compound & system & method & remark & result \\
\hline
vacancy of O at the head-to-tail 90° domain wall on (011) in polar orthorhombic (Pca21) HfO2 & a twin that exchanges b and c, by the operation (a,c,b), charge 0, defect at (0.25, 0.75, 0.75) of the non-polar parent's cell, 3-fold O site, one defect per 74 Å² of wall, wall moving with oxygen staying in its cation tetrahedron & r²SCAN+rVV10 & not checked against measurements; the wall slides freely from some places & E$_a$ for domain-wall motion past the defect (overall, easy direction) 0.340 eV; overall energy barrier for the domain wall to pass the defect, harder direction 0.341 eV \\
interstitial O at the 180° domain wall on (010) in polar orthorhombic (Pca21) Hf0.5Zr0.5O2 & Pbca-like DW, reversed tetragonal mode, in-register polar layers, c-layered cations, q = -2, defect at nonpolar parent position (0.5, 0, 1), A$_{DW}$ = 53 Å² per defect, DW motion via the through-cation-plane O path & r²SCAN on r²SCAN+rVV10 geometries & not checked against measurements; the defect partly reverses its neighbours; the defect changes its form as the wall passes; a layer can be half reversed, so the wall's places are only nominal; the extra O can hold its layer partly reversed; a lower path may be missing; uncorrected for its images' field, which can attract the wall & E$_a$ for domain-wall motion past the defect (overall, easy direction) 0.976 eV; overall energy barrier for the domain wall to pass the defect, harder direction 0.989 eV \\
Y-for-Hf substitution at the (010)-plane 180° ferroelectric domain wall in o-phase (Pca2_1) HfO$_2$ & tetragonal motif maintained across the boundary, polar layers not offset, defect with charge -1 at (0, 0, 0) in the paraelectric parent cell, 53 Å² of boundary per defect, boundary motion via O ions shifting inside their own cation tetrahedra & HSE06 on r²SCAN+rVV10 geometries & not checked against measurements; a well on the path isn't counted; uncorrected for its images' field, which can attract the wall & E$_a$ for domain-wall motion past the defect (overall, easy direction) 0.387 eV; overall energy barrier for the domain wall to pass the defect, harder direction 0.409 eV \\
paired Sc_Al substituents at the 180° DW on (10$\bar{1}$0) in wz-AlN & inversion boundary IDB* with zigzag structure, defect charge state 0, located at (0.333, 0.667, 0) and (-0.667, -0.333, 0) of the paraelectric parent cell, periodic wall area 93 Å² per defect, wall moved without bending & r²SCAN+rVV10 & not checked against measurements & E$_a$ for domain-wall motion past the defect (overall, easy direction) 3.198 eV; overall energy barrier for the domain wall to pass the defect, harder direction 3.261 eV; domain-wall motion barrier without the defect, for the same wall area 3.109 eV \\
Al_Hf–V_O pair at the 180° domain wall lying in the (100) plane of the polar o-phase (Pca2₁) of HfO$_2$ & with the tetragonal pattern reversed and the polar layers in register, charge +1, defect at (0, 0, 0) and (-0.25, -0.25, 0.25) of the non-polar parent's cell, 3-fold O site, one defect per 51 Å² of wall, wall moving with oxygen crossing the cation plane & PBEsol on r²SCAN+rVV10 geometries & not checked against measurements; the wall slides freely from some places; a well on the path isn't counted; uncorrected for its images' field, which can attract the wall & E$_a$ for domain-wall motion past the defect (overall, easy direction) 0.910 eV; overall energy barrier for the domain wall to pass the defect, harder direction 1.047 eV \\